* formation of Al(CH3)2* and H* from AlH(CH3)2* on the Al/Ni-terminated NiAl(110) slab with PF3 preadsorbed at a surface density of 3.2 nm⁻², slab area 0.94 × 10⁻¹⁴ cm² per cell: r2SCAN+rVV10//rev-vdW-DF2 (remark: this method puts whole depositions too far uphill) reaction energy for separately adsorbed reactants and products -0.14 eV
* the reaction C2H4* → CH2CH* + H* on Hf/N-terminated HfN(100): optB88-vdW//rev-vdW-DF2 (remark: not checked against measurements) reaction energy for separately adsorbed reactants and products 0.22 eV
* reaction Al(hfac)* → Al* + hfac* on Al/Cu-terminated θ-CuAl2(101), hfac: hexafluoroacetylacetonate: r2SCAN+rVV10//rev-vdW-DF2 (remark: this method puts whole depositions too far uphill; the surface itself rearranges) reaction energy for separately adsorbed reactants and products 0.42 eV
* the reaction CH2C(OH)CHCO* → CH2C(O)CHCO* + H* on Rh(100): optB88-vdW//rev-vdW-DF2 (remark: not checked against measurements) reaction energy for separately adsorbed reactants and products -0.58 eV
* the reaction AlH3(N(CH3)3)* → AlH3* + N(CH3)3* on Al-terminated Ni2Al3(10-11): optB88-vdW//rev-vdW-DF2 (remark: this method puts whole depositions too far uphill) reaction energy for separately adsorbed reactants and products -0.01 eV
* loss of one Br atom from adsorbed SiH2Br2 to the Mo(111) surface, leaving SiH2Br* and Br*: r2SCAN+rVV10//rev-vdW-DF2 (remark: not checked against measurements) reaction energy for separately adsorbed reactants and products -3.22 eV
* loss of one F atom from adsorbed SiF2 to the Pt(111) surface, leaving SiF* and F*: r2SCAN+rVV10//rev-vdW-DF2 (remark: not checked against measurements) reaction energy for separately adsorbed reactants and products 1.62 eV
* vitreous HfSiO4, reaction Si-O + HBr → Si-Br + H-O of one molecule with one Si-O bond, at one 1.61 Å bond chosen for a low-energy saddle point, where the Si under attack has 4 O neighbours and the leaving O has 1 Si and 1 Hf, its other bond lying at 109° to this one: r2SCAN on r2SCAN+rVV10 geometries (remark: the same calculation in r2SCAN+rVV10 missed its lab check on reaction energies; a learned potential made the glass; other bonds change too; the search is unsure in glasses with a metal; the attacked bond doesn't fully break) energy of reaction from the separated gas molecule and glass, negative when energetically favored 0.52 eV